Compound & Symmetry & System & Functional & Remark & Result \\
\hline
In-Ga-Zn oxide (amorphous, 4:1:1 metal atomic ratio) & - & In atom (neighbours O at 2.10, 2.14, 2.18, 2.21 and 2.23 Å; H at 2.05 Å; nearest metal In at 3.21 Å; 2.05 Å from the defect) at an O vacancy holding two H (charge +2; as one H on metal and a hydroxyl; the missing O was bonded to 3 In and 1 Ga; nearest metals In at 2.2 Å, In at 2.2 Å, In at 2.3 Å, Ga at 2.4 Å and In at 3.1 Å) & LAK ΔSCF on r2SCAN geometries & not checked against measurements; a learned potential made the glass; without the cell's charged background, about 0.2 eV higher per unit of positive charge & In 3d core-level shift (CLS) from the mean In binding energy in the pristine film -0.02 eV \\
amorphous In-Zn oxide (In:Zn = 2:1) & - & In atom (neighbours O at 2.10, 2.12, 2.12 and 2.18 Å; H at 1.75 Å; nearest metal In at 3.22 Å; 1.75 Å from the defect) at interstitial H (charge -1; as H on metal; nearest metals In at 1.8 Å, In at 1.9 Å, Zn at 2.9 Å, In at 3.0 Å and Zn at 3.4 Å) & HSE06 ΔSCF on r2SCAN geometries & not checked against measurements; a learned potential made the glass; usually not the lowest form at this charge; without the cell's charged background, about 0.2 eV higher per unit of positive charge & In 3d core-level shift (CLS) from the mean In binding energy in the pristine film -0.18 eV \\
In-Ga-Zn oxide (amorphous, 4:2:3 metal atomic ratio) & - & In atom (neighbours O at 2.08, 2.08, 2.16, 2.19 and 2.22 Å; nearest metal In at 3.07 Å), sample 1, generated by quenching, no defect introduced & r2SCAN ΔSCF & not checked against measurements; a learned potential made the glass & In 3d core-level shift (CLS) from the mean In binding energy in the pristine film 0.22 eV \\
amorphous InGaO_x (In/Ga = 3/1) & - & In atom (neighbours O at 2.11, 2.14, 2.14, 2.23 and 2.25 Å; nearest metal In at 2.96 Å; 3.76 Å from the defect) at an O vacancy (charge +2; the missing O was bonded to 4 In and 1 Ga; nearest metals Ga at 2.2 Å, In at 2.2 Å, In at 2.4 Å, In at 2.5 Å and In at 2.6 Å) & HSE06 ΔSCF on r2SCAN geometries & not checked against measurements; a learned potential made the glass; includes a lasting rearrangement of the glass; without the cell's charged background, about 0.2 eV higher per unit of positive charge & In 3d core-level shift (CLS) from the mean In binding energy in the pristine film 0.47 eV \\
amorphous In-Ga-Zn oxide (In:Ga:Zn = 1:1:2) & - & In atom (with a share of the trapped electrons; neighbours O at 2.07, 2.27, 2.28 and 2.32 Å; nearest metal Zn at 2.56 Å; 1.97 Å from the defect) at an O vacancy holding one H (charge -1; as H on metal; the missing O was bonded to 1 In and 2 Zn; nearest metals Zn at 1.6 Å, Zn at 1.9 Å, In at 2.0 Å, Zn at 3.0 Å and Zn at 3.1 Å) & HSE06 ΔSCF on r2SCAN geometries & not checked against measurements; a learned potential made the glass; it may ionize in a larger cell; metals trap two of the electrons, and in HSE06 such forms are almost never as stable as charge +1; without the cell's charged background, about 0.2 eV higher per unit of positive charge & In 3d core-level shift (CLS) from the mean In binding energy in the pristine film -0.81 eV \\
amorphous In-Ga-Zn oxide (In:Ga:Zn = 2:1:3) & - & In atom (with a share of the trapped electrons; neighbours O at 2.05, 2.27, 2.29 and 2.58 Å; nearest metal Zn at 2.59 Å; 4.78 Å from the defect) at an O vacancy holding one H (charge -1; as H on metal; the missing O was bonded to 2 In and 2 Zn; nearest metals Zn at 1.9 Å, In at 1.9 Å, Zn at 2.3 Å, In at 2.6 Å and Zn at 3.7 Å) & r2SCAN ΔSCF & not checked against measurements; a learned potential made the glass; it may ionize in a larger cell; metals trap two of the electrons, and in HSE06 such forms are almost never as stable as charge +1; without the cell's charged background, about 0.2 eV higher per unit of positive charge & In 3d core-level shift (CLS) from the mean In binding energy in the pristine film -0.43 eV \\
amorphous InZnO_x (In/Zn = 5/1) & - & In atom (neighbours O at 2.10, 2.13, 2.25, 2.32 and 2.38 Å; nearest metal In at 3.32 Å; 4.0 Å from the defect) at an O vacancy (charge +2; the missing O was bonded to 4 In; nearest metals In at 2.1 Å, In at 2.2 Å, In at 2.3 Å, In at 2.3 Å and In at 3.4 Å) & HSE06 ΔSCF on r2SCAN geometries & not checked against measurements; a learned potential made the glass; includes a lasting rearrangement of the glass; without the cell's charged background, about 0.2 eV higher per unit of positive charge & In 3d core-level shift (CLS) from the mean In binding energy in the pristine film 0.61 eV \\
glassy InGaZnO4 & - & In atom (with a share of the trapped electrons; neighbours O at 2.06, 2.14 and 2.25 Å; nearest metal Ga at 2.68 Å; 2.27 Å from the defect) at an O vacancy (charge 0; the missing O was bonded to 1 In, 1 Ga and 2 Zn; nearest metals Ga at 1.8 Å, In at 2.3 Å, Zn at 2.5 Å, Zn at 2.5 Å and Zn at 3.2 Å) & r2SCAN ΔSCF & not checked against measurements; a learned potential made the glass & In 3d core-level shift (CLS) from the mean In binding energy in the pristine film 0.08 eV \\
indium phosphide & - & boron-on-indium substitution, charge 0, atom: In with 4 P at 2.55 to 2.62 Å, 4.0 Å from the defect & r2SCAN ΔSCF & such values missed their lab check, which had only other elements; one k-point can split like atoms by about 0.3 eV & In 3d XPS chemical shift relative to the defect-free host 0.03 eV; initial-state In 3d binding-energy shift with respect to the pristine crystal 0.04 eV; final-state contribution to the In 3d core-level shift relative to the perfect crystal -0.01 eV \\
In-Ga-Zn oxide (amorphous, 2:1:2 metal atomic ratio) & - & In atom (neighbours O at 2.02, 2.10, 2.20, 2.37 and 2.42 Å; nearest metal Zn at 3.15 Å; 2.07 Å from the defect) at an O vacancy (charge +2; the missing O was bonded to 2 In and 1 Zn; nearest metals In at 2.1 Å, In at 2.4 Å, Zn at 2.7 Å, Ga at 3.1 Å and Zn at 3.4 Å) & LAK ΔSCF on r2SCAN geometries & not checked against measurements; a learned potential made the glass; without the cell's charged background, about 0.2 eV higher per unit of positive charge & In 3d core-level shift (CLS) from the mean In binding energy in the pristine film 0.71 eV \\
bixbyite In2O3 & Ia-3 & vacancy of O next to interstitial H, charge +1, atom: In with 5 O at 2.10 to 2.18 Å, 2.4 Å from the defect & HSE06 ΔSCF on r2SCAN geometries & such values missed their lab check, which had only other elements; the H fills the vacancy & ΔE_B(In 3d) relative to the same site in the perfect lattice 0.65 eV; ΔE_B(In 3d) relative to the perfect-crystal In site average 0.66 eV \\
In-Ga-Zn oxide (amorphous, 1:2:1 metal atomic ratio) & - & In atom (with a share of the trapped electrons; neighbours O at 2.14, 2.19, 2.41 and 2.44 Å; nearest metal Ga at 2.98 Å; 1.62 Å from the defect) at an O vacancy (charge 0; the missing O was bonded to 1 In and 2 Ga; nearest metals In at 1.6 Å, Ga at 1.7 Å, Ga at 2.9 Å, In at 3.1 Å and Zn at 3.4 Å) & LAK ΔSCF on r2SCAN geometries & not checked against measurements; a learned potential made the glass; includes a lasting rearrangement of the glass & In 3d core-level shift (CLS) from the mean In binding energy in the pristine film -0.54 eV \\
amorphous In-Zn oxide (In:Zn = 1:2) & - & In atom (with a share of the trapped electrons; neighbours O at 2.22, 2.22, 2.35 and 2.43 Å; nearest metal Zn at 2.69 Å; 1.93 Å from the defect) at an O vacancy holding one H (charge -1; as H on metal; the missing O was bonded to 1 In and 3 Zn; nearest metals In at 1.9 Å, Zn at 1.9 Å, Zn at 2.3 Å, Zn at 2.4 Å and Zn at 3.6 Å) & HSE06 ΔSCF on r2SCAN geometries & not checked against measurements; a learned potential made the glass; it may ionize in a larger cell; metals trap two of the electrons, and in HSE06 such forms are almost never as stable as charge +1; without the cell's charged background, about 0.2 eV higher per unit of positive charge & In 3d core-level shift (CLS) from the mean In binding energy in the pristine film -0.70 eV \\
In-Ga-Zn oxide (amorphous, 5:1:3 metal atomic ratio) & - & In atom (neighbours O at 2.10, 2.23, 2.24, 2.30 and 2.35 Å; H at 1.85 Å; nearest metal In at 3.12 Å; 1.85 Å from the defect) at an O vacancy holding one H (charge +1; as H on metal; the missing O was bonded to 3 In and 1 Zn; nearest metals In at 2.0 Å, In at 2.4 Å, In at 2.5 Å, Zn at 2.9 Å and In at 3.4 Å) & HSE06 ΔSCF on r2SCAN geometries & not checked against measurements; a learned potential made the glass; the structure isn't a minimum in HSE06; without the cell's charged background, about 0.2 eV higher per unit of positive charge & In 3d core-level shift (CLS) from the mean In binding energy in the pristine film -0.08 eV \\
In-Ga-Zn oxide (amorphous, 3:1:1 metal atomic ratio) & - & In atom (neighbours O at 2.03, 2.04, 2.08 and 2.12 Å; nearest metal In at 3.22 Å; 2.35 Å from the defect) at an O vacancy (charge +2; the missing O was bonded to 4 In; nearest metals In at 2.4 Å, Ga at 2.4 Å, In at 2.6 Å, In at 2.7 Å and In at 2.7 Å) & r2SCAN ΔSCF & not checked against measurements; a learned potential made the glass; the structure isn't a minimum in HSE06; without the cell's charged background, about 0.2 eV higher per unit of positive charge & In 3d core-level shift (CLS) from the mean In binding energy in the pristine film 0.78 eV \\
amorphous InGaO_x (In/Ga = 2/1) & - & random atom, non-defective & r2SCAN ΔSCF & not checked against measurements; a learned potential made the glass & In 3d core-level shift (CLS) from the mean In 3d BE of the defect-free film, maximum across 4 sites -0.02 eV; 1σ spread of the In 3d core-level binding-energy shift over 4 sites 0.04 eV; site-averaged O 1s CLS (16 sites, site BE minus mean O BE in the defect-free film) 0.20 eV; O 1s binding energy minus its mean over O atoms in the defect-free film, lowest of 16 sites -0.68 eV; O 1s core-level shift (CLS) from the mean O 1s BE of the defect-free film, maximum across 16 sites 1.03 eV; 1σ spread of the O 1s core-level binding-energy shift over 16 sites 0.56 eV \\
a-HfO2/a-InGa3Zn2O8 stack & - & In atom (bonded to 4 O at 2.06 to 2.49 Å and 1 N at 2.17 Å; bonded to the added N; 6.0 Å into the amorphous InGa3Zn2O8 from the interface) at an O vacancy with added N (charge 0; spin moment 1 μB; 6.4 Å into the amorphous InGa3Zn2O8 from the interface) in a stack & HSE06 ΔSCF & atoms' shifts narrowly missed their lab check; one small model of the interface; the mean of any spin-split line & In 3d core-level shift with respect to the mean binding energy in the interior of a-InGa3Zn2O8 without the defect 0.07 eV \\
amorphous SiO2 on an amorphous InGaZnO4 substrate (structural model 2) & - & In atom (bonded to 6 O at 2.06 to 2.42 Å; 0.1 Å into the amorphous InGaZnO4 from the interface) in a stack & HSE06 ΔSCF & atoms' shifts narrowly missed their lab check; one small model of the interface & In 3d core-level shift with respect to the mean binding energy in the a-InGaZnO4 interior -0.16 eV \\
diamond cubic Si & Fd-3m & Ge on Si's site next to In on Si's site, charge -1, atom: In with 3 Si at 2.51 Å and 1 Ge at 2.55 Å, part of the defect & PBEsol ΔSCF on r2SCAN geometries & such values missed their lab check, which had only other elements; one k-point can split like atoms by about 0.3 eV & In 3d binding energy minus that of indium substituting for silicon in charge state -1 0.02 eV \\
In-Ga-Zn oxide (amorphous, 1:3:2 metal atomic ratio) & - & metal with a share of the trapped electrons at an O vacancy holding one H (charge -1; with two electrons trapped on metals) & r2SCAN ΔSCF & not checked against measurements; a learned potential made the glass; without the cell's charged background, about 0.2 eV higher per unit of positive charge; some sites may ionize in a larger cell; some sites include a lasting rearrangement of the glass; most sites are probably less stable than at charge +1 & In 3d BE shift vs. the defect-free film's In mean (average of 10 In sites) -0.48 eV; minimum In 3d core-level shift (CLS) across 10 In sites, referenced to the mean In binding energy in the defect-free film -1.00 eV; ΔBE(In 3d) relative to the In mean in the defect-free film (max of 10 In sites) -0.18 eV; site-averaged In 3d CLS in 3-fold oxygen coordination (3 sites, site BE minus mean In BE in the defect-free film) -0.49 eV; site-averaged In 3d CLS in 4-fold oxygen coordination (7 sites, site BE minus mean In BE in the defect-free film) -0.47 eV \\
a-Al2O3 on bixbyite-type In2O3(001) & - & In atom (bonded to 5 O at 2.08 to 2.25 Å; 2.5 Å from the defect's centre; 0.7 Å into the bixbyite In2O3 from the interface) at an O vacancy with added 2 F (charge 0; 0.8 Å into the amorphous Al2O3 from the interface) in a stack & r2SCAN ΔSCF on HSE06 geometries & atoms' shifts narrowly missed their lab check; one small model of the interface; includes a wider rearrangement of the stack & core-level In 3d binding-energy shift (relative to the mean line inside the bixbyite In2O3 without the defect) 0.49 eV \\
amorphous In-Ga-Zn oxide (In:Ga:Zn = 3:1:2) & - & In atom (neighbours O at 2.12, 2.12, 2.20 and 2.20 Å; H at 1.84 Å; nearest metal Ga at 3.19 Å; 1.84 Å from the defect) at an O vacancy holding two H (charge +2; as one H on metal and a hydroxyl; the missing O was bonded to 2 In, 1 Ga and 1 Zn; nearest metals In at 2.0 Å, In at 2.2 Å, Ga at 2.2 Å, Zn at 2.9 Å and Ga at 3.4 Å) & r2SCAN ΔSCF & not checked against measurements; a learned potential made the glass; without the cell's charged background, about 0.2 eV higher per unit of positive charge & In 3d core-level shift (CLS) from the mean In binding energy in the pristine film 0.50 eV \\
In-Ga-Zn oxide (amorphous, 1:3:6 metal atomic ratio) & - & In atom (neighbours O at 2.06, 2.11, 2.27, 2.30 and 2.54 Å; H at 2.04 Å; nearest metal Ga at 3.21 Å; 1.82 Å from the defect) at an O vacancy holding one H (charge +1; as H on metal; the missing O was bonded to 2 In, 1 Ga and 1 Zn; nearest metals In at 1.8 Å, Zn at 2.2 Å, Ga at 2.2 Å, In at 2.5 Å and Zn at 3.4 Å) & r2SCAN ΔSCF & not checked against measurements; a learned potential made the glass; includes a lasting rearrangement of the glass; without the cell's charged background, about 0.2 eV higher per unit of positive charge & In 3d core-level shift (CLS) from the mean In binding energy in the pristine film 0.38 eV \\
amorphous Al2O3 on amorphous InGa3Zn2O8 & - & In atom (bonded to 5 O at 2.07 to 2.46 Å; 0.4 Å into the amorphous InGa3Zn2O8 from the interface) in a stack & HSE06 ΔSCF & atoms' shifts narrowly missed their lab check; one small model of the interface & In 3d core-level shift with respect to the mean binding energy in the a-InGa3Zn2O8 interior 0.09 eV \\
In-Ga-Zn oxide (amorphous, 2:1:1 metal atomic ratio) & - & In atom (neighbours O at 2.14, 2.14, 2.24, 2.27, 2.32 and 2.56 Å; nearest metal Ga at 3.10 Å; 1.98 Å from the defect) at an O vacancy (charge +2; the missing O was bonded to 1 In and 2 Ga; nearest metals In at 2.0 Å, Ga at 2.6 Å, Ga at 2.7 Å, Zn at 3.1 Å and Zn at 3.3 Å) & r2SCAN ΔSCF & not checked against measurements; a learned potential made the glass; without the cell's charged background, about 0.2 eV higher per unit of positive charge & In 3d core-level shift (CLS) from the mean In binding energy in the pristine film 0.66 eV \\
In-Ga-Zn oxide (amorphous, 10:1:1 metal atomic ratio) & - & In atom (neighbours O at 2.07, 2.07, 2.13, 2.17 and 2.20 Å; nearest metal In at 3.13 Å), sample 2, generated by quenching, no defect introduced & HSE06 ΔSCF on r2SCAN geometries & not checked against measurements; a learned potential made the glass & In 3d core-level shift (CLS) from the mean In binding energy in the pristine film 0.26 eV \\
amorphous Al2O3 on amorphous InGaZnO4 & - & In atom (bonded to 5 O at 2.16 to 2.38 Å and 1 N at 2.21 Å; bonded to the added N; 1.0 Å into the amorphous InGaZnO4 from the interface) at an O vacancy with added NH (charge 0; 1.2 Å into the amorphous InGaZnO4 from the interface) in a stack & r2SCAN ΔSCF on HSE06 geometries & atoms' shifts narrowly missed their lab check; one small model of the interface & change in the same atom's In 3d binding energy on introducing the defect -0.12 eV \\
In-Ga-Zn oxide (amorphous, 1:4:1 metal atomic ratio) & - & In atom (neighbours O at 2.01, 2.11, 2.11, 2.14 and 2.24 Å; nearest metal Zn at 3.17 Å; 2.41 Å from the defect) at interstitial H (charge +1; as a hydroxyl; nearest metals In at 2.4 Å, Ga at 2.5 Å, Ga at 2.6 Å, Ga at 2.8 Å and Ga at 3.0 Å) & HSE06 ΔSCF on r2SCAN geometries & not checked against measurements; a learned potential made the glass; without the cell's charged background, about 0.2 eV higher per unit of positive charge & In 3d core-level shift (CLS) from the mean In binding energy in the pristine film 0.30 eV \\
In-Ga-Zn oxide (amorphous, 5:1:6 metal atomic ratio) & - & In atom (neighbours O at 2.09, 2.18, 2.24, 2.26 and 2.33 Å; H at 1.87 Å; nearest metal In at 3.06 Å; 1.87 Å from the defect) at an O vacancy holding two H (charge 0; as two H on metals; the missing O was bonded to 3 In; nearest metals In at 2.0 Å, In at 2.4 Å, In at 2.5 Å, In at 2.6 Å and In at 3.1 Å) & r2SCAN ΔSCF & not checked against measurements; a learned potential made the glass; includes a lasting rearrangement of the glass & In 3d core-level shift (CLS) from the mean In binding energy in the pristine film 0.08 eV \\